First-principles data

crystal & system & theory & remark & result \\
\hline
decomposition of adsorbed BH2OC(CF3)(CHC(CF3)(O)) to adsorbed hfac and BH2 on Ir(211) & hfac: hexafluoroacetylacetonate & r2SCAN+rVV10//rev-vdW-DF2 & not checked against measurements; a bond is so stretched that an adsorbate may be little more than its pieces & reaction energy at infinite separation of the adsorbed species -0.36 eV \\
Cu(100) + 3.9 I nm⁻² (terrace) & etch step *CuI + *I → CuI2(g) (the Cu is an adatom, and takes I from the terrace), A = 1.01 nm² per surface cell & r2SCAN+rVV10 & not checked against measurements & ΔE to the adsorbed final state, prior to desorption -0.01 eV; reaction energy with the product kept adsorbed in its lowest-energy geometry found -0.36 eV \\
Si2H6* → 2 SiH3* on the Ru/Si-terminated (110) surface of CsCl-type RuSi & - & r2SCAN+rVV10//rev-vdW-DF2 & not checked against measurements; an adsorbate has partly split & reaction energy at infinite separation of the adsorbed species 0.10 eV \\
Al(CH3)2Cl* → Al(CH3)2* + Cl* on Al-terminated θ-CuAl2(001) with 10.9 N/nm² preadsorbed & lateral cell area: 1.46 nm² & r2SCAN+rVV10//rev-vdW-DF2 & this method puts whole depositions too far uphill; the surface itself rearranges; may include a further rebuilding of the surface & reaction energy at infinite separation of the adsorbed species 0.82 eV \\
OH-terminated amorphous TiO2 (4.1 OH nm⁻²) & reaction Ru(PhEt)(Et-chd) → Ru(PhEt)* + Et-chd (Ru(PhEt)(Et-chd) = (1-ethyl-1,4-cyclohexadiene)(ethylbenzene)ruthenium), slab cell with a surface area of 1.46 nm² & rev-vdW-DF2//r2SCAN+rVV10 & not checked against measurements; its electronic state is in doubt; may be too low, as electrons probably enter the slab's coarsely sampled conduction band; one patch of a glass that a learned potential made & overall reaction energy, separated reactants to separated products 0.89 eV \\
elementary step AlH(CH3)2Cl* → Al(CH3)2Cl* + H* on the Al-terminated (110) surface of γ-TiAl & - & r2SCAN+rVV10//rev-vdW-DF2 & this method puts whole depositions too far uphill; a bond is so stretched that an adsorbate may be little more than its pieces; the slab's lower magnetic state isn't used & reaction energy at infinite separation of the adsorbed species -0.45 eV \\
OH-terminated amorphous SiO2 (4.1 OH nm⁻²) & reaction O-[C6H12BO2]* + MoO2Cl2 → O-MoOCl2(O[C6H12BO2])* at a full inhibitor layer of pinacolborane (bound by HBpin + H* → BC6H12O2* + H2; 2.8 per nm²), slab cell with a surface area of 1.45 nm² & ωB97M-V//r2SCAN+rVV10 & not checked against measurements; one patch of a glass that a learned potential made; the reference layer relaxed to a lower form; the slab has a lower form & reaction energy from the separated reactants to the adsorbed products -0.12 eV \\
cyclo[CCH(O)CH2CH2CCHCH2CH]* + O* → cyclo[CCH(O)CH2CH2CCHCHCH]* + OH* on Rh(211) & - & optB88-vdW//rev-vdW-DF2 & not checked against measurements & reaction energy at infinite separation of the adsorbed species -0.71 eV \\
clean (0001) facet of Ru & reaction RuO4 → RuO3* + O* at a full inhibitor layer of CF3COOH (bound by CF3COOH → C2O2F3* + ½ H2; 6.3 per nm²), less one molecule per cell,, slab cell with a surface area of 1.57 nm² & r2SCAN+rVV10 & not checked against measurements; the inhibitors move aside, over an unknown barrier & reaction energy from the separated reactants to the adsorbed products -4.93 eV \\
OH-terminated amorphous HfO2 (6.7 OH nm⁻²) & reaction Hf(NMe2)4 → HfC8H24N4(H)* (in which the surface's O-H bond parts, with what it took from the surface in brackets; Hf(NMe2)4 = tetrakis(dimethylamido)hafnium) at a full inhibitor layer of pyrrole (bound by pyrrole + OH* → C4H4N* + H2O; 3.3 per nm²), less one molecule per cell,, slab cell with a surface area of 1.19 nm² & optB88-vdW//r2SCAN+rVV10 & not checked against measurements; a product has no bond to the surface, and might desorb; one patch of a glass that a learned potential made & reaction energy from the separated reactants to the adsorbed products -2.12 eV \\
amorphous Al2O3 with 7.2 OH per nm² & reaction O-H* + MoO2Cl2 → O-MoO2Cl* + HCl at a full inhibitor layer of butylamine (bound by BuNH2 + OH* → C4H10N* + H2O; 3.6 per nm²), 1.11 nm² cell & ωB97M-V//r2SCAN+rVV10 & not checked against measurements; one patch of a glass that a learned potential made; the separated products may be too high; the slab has a lower form & overall reaction energy, separated reactants to separated products -0.31 eV \\
dissociation of adsorbed SiH2Cl2 into adsorbed SiH2Cl and Cl on the Co/Si-terminated CoSi(100) surface & - & r2SCAN+rVV10//rev-vdW-DF2 & not checked against measurements; the slab's lower magnetic state isn't used & reaction energy at infinite separation of the adsorbed species -0.28 eV \\
reaction SiH2I2(a) → SiH2I(a) + I(a) on RhSi(011) in the MnP structure with Si termination (axes b < a < c) & - & RPBE//rev-vdW-DF2 & not checked against measurements & reaction energy at infinite separation of the adsorbed species -1.39 eV \\
clean (0001) facet of Co & reaction CoCp2 → Co(C5H5)* + C5H5* (CoCp2 = bis(cyclopentadienyl)cobalt), slab cell with a surface area of 0.84 nm² & r2SCAN+rVV10 & not checked against measurements & reaction energy from the separated reactants to the adsorbed products -2.99 eV \\
reaction NiCp(NO)* → Ni(cyclo[CCHCHCHCH])(NO)* + H* on Ni/Si-terminated NiSi(111) & - & r2SCAN+rVV10//rev-vdW-DF2 & this method puts whole depositions too far uphill & reaction energy at infinite separation of the adsorbed species -0.23 eV \\
the reaction SiI2OC(CH3)(CHC(CH3)(O))* → acac* + SiI2* on Si-terminated IrSi(011) (axes b < a < c) & acac: acetylacetonate & optB88-vdW//rev-vdW-DF2 & not checked against measurements & reaction energy at infinite separation of the adsorbed species 0.26 eV \\
F atom transfer from adsorbed SiF2CH3 to the Si-terminated (112) surface of tetragonal MoSi2, leaving SiFCH3* & - & RPBE//rev-vdW-DF2 & not checked against measurements & reaction energy at infinite separation of the adsorbed species 0.10 eV \\
Cl atom transfer from adsorbed SiCl3N(CH3)2 to the Si-terminated NiSi2(111) surface, leaving SiCl2N(CH3)2* & - & rev-vdW-DF2 & not checked against measurements & reaction energy at infinite separation of the adsorbed species -0.82 eV \\
elementary step *AlF + *H → *Al + *HF over Mo(110) & - & optB88-vdW//rev-vdW-DF2 & this method puts whole depositions too far uphill & reaction energy at infinite separation of the adsorbed species 2.39 eV \\
Cu2O(100) with 5.6 bridging OH per nm² (a model of copper's native oxide) & reaction C2H3O2* + H2 → AcOH + H* at a full inhibitor layer of acetic acid (bound by AcOH + OH* → C2H3O2* + H2O; 5.6 per nm²), 1.43 nm² cell & HSE06-D3(BJ)//r2SCAN+rVV10 & r2SCAN+rVV10 missed its lab check on layers' densities and losses; the reference surface relaxed to a lower form & overall reaction energy, separated reactants to separated products 0.44 eV \\
decomposition of H2O* to OH* and H* on the Sc/Si-terminated (010) surface of ScSi indexed with c < a < b & - & rev-vdW-DF2 & not checked against measurements & reaction energy at infinite separation of the adsorbed species -1.34 eV \\
the reaction WOF2* → WOF* + F* on W(110) & - & RPBE//rev-vdW-DF2 & this method puts whole depositions too far uphill & reaction energy at infinite separation of the adsorbed species -0.27 eV \\
Pt(111) + 0.9 F nm⁻² (terrace) & etch step *PtF + *F → PtF2(g) (the Pt is an adatom, and takes F from the terrace), A = 1.07 nm² per surface cell & r2SCAN+rVV10 & not checked against measurements; its electronic state is in doubt; the product is barely a minimum & ΔE to the adsorbed final state, prior to desorption 0.27 eV \\
borosilicate glass with four B to 15 Si (modelled as Si30B8O72) & reaction B-O + NH3 → B-NH2 + H-O of one molecule with one B-O bond, at one 1.36 Å bond picked as typical, with the attacked B bonded to 3 O, and the leaving O to 1 B and 1 Si at an angle of 145° to the bond & rev-vdW-DF2 on r2SCAN+rVV10 geometries & the same calculation in r2SCAN+rVV10 missed its lab check on reaction energies; the glass is a bond-switching model & reaction energy relative to the gas-phase molecule and the pristine glass (negative = exothermic) 0.32 eV \\
a-SiN:H ([H] = 20 at.%, cell composition Si44N62H26) & reaction Si-H + NH3 → Si-NH2 + H2 of one molecule with one Si-H bond, one typical site, r(Si–H) = 1.46 Å, CN of attacked Si = 1 H + 3 N, CN of leaving H = 1 Si & PBE0-D3(BJ) on r2SCAN+rVV10 geometries & the same calculation in r2SCAN+rVV10 missed its lab check on reaction energies; the glass is a bond-switching model & ΔE_r (free gas + empty glass → reacted glass + free gaseous byproduct, < 0 if favorable) -0.39 eV \\
the reaction SiHOC(CH3)(CHC(CH3)(O))* → SiOC(CH3)(CHC(CH3)(O))* + H* on Ni(111) & - & optB88-vdW//rev-vdW-DF2 & not checked against measurements & reaction energy at infinite separation of the adsorbed species -0.10 eV \\
reaction MoN* → Mo* + N* on Mo/N-terminated β-Mo2N(001) & - & rev-vdW-DF2 & this method puts whole depositions too far uphill & reaction energy at infinite separation of the adsorbed species 0.24 eV \\
Si-monolayer-covered Ge(001)-(2×1), H-terminated except at the reaction site & reaction Cl* + H* → HCl(g) (recombinative desorption) with one atom from each of two neighbouring top atoms that aren't dimerised (SiH-Cl and SiH-H), lateral cell area of 2.56 nm² & rev-vdW-DF2//r2SCAN+rVV10 & not checked against measurements & ΔE_rxn (separated products) 0.95 eV; energy change of reaction up to the adsorbed products 0.83 eV; product desorption energy 0.12 eV \\
Al(CH3CH(CH2)CH3)_ads + H_ads → Al_ads + CH3CH(CH3)CH3_ads on an Al3Sc(111) slab with a mixed Al/Sc top layer & - & rev-vdW-DF2 & this method puts whole depositions too far uphill & reaction energy at infinite separation of the adsorbed species 0.12 eV \\
the reaction AlH2(EtCp)* → AlH(EtCp)* + H* on Al/Co-terminated CoAl(110) & - & rev-vdW-DF2 & this method puts whole depositions too far uphill & reaction energy at infinite separation of the adsorbed species -0.02 eV \\
reaction Ti(CH3NCH2)(N(CH3)2)* → Ti(N(CH3)2)* + CH3NCH2* on Al-terminated Al3Ti(110) & - & RPBE//rev-vdW-DF2 & this method puts whole depositions too far uphill; the program warned about an electronic state & reaction energy at infinite separation of the adsorbed species 1.38 eV \\
clean Si(001)-2×1 & reaction BH3(g) → BH2* + H* (dissociative adsorption; BH2 goes to the As atom and H to the Si atom) at the two atoms of one dimer (bare Si and bare As), 2.36 nm² cell & r2SCAN+rVV10 & not checked against measurements & energy of the product at the best site found, relative to the separated reactants -1.15 eV \\